At the r2SCAN+U level, CuMn3F8 in C2/m shows a shear modulus of 30 GPa and a Young's modulus of 77 GPa.